First-principles data

At the r2SCAN+rVV10 level, the reaction O-H* + Cu(hfac)2 → O-Cu(hfac)* + Hhfac (Cu(hfac)2 = bis(hexafluoroacetylacetonato)copper) on amorphous SiO2 surface with an OH density of 4.1 nm⁻² (A = 2.90 nm² per cell) (remark: one patch of a glass that a learned potential made; the slab has a lower form) shows a product-state length of the newly formed Cu–O bond of 1.90 Å.